Simulation summary

Crystal	Case	Functional	Remark	¹⁷O NMR quadrupolar coupling parameter C_Q [MHz]
amorphous InGaZnO4	O atom (bonded to 1 In, 1 Ga and 2 Zn; to 1 In, 1 Ga and 1 Zn without the defect; 2.60 Å from the defect) at interstitial H (charge -1; as a hydroxyl; nearest metals Ga at 2.4 Å, In at 2.5 Å, In at 2.7 Å, In at 2.9 Å and In at 3.1 Å)	LAK on r²SCAN geometries	such values missed their lab check; a learned potential made the glass; metals trap two of the electrons, and in HSE06 such forms are almost never as stable as charge +1; includes a lasting rearrangement of the glass	3.79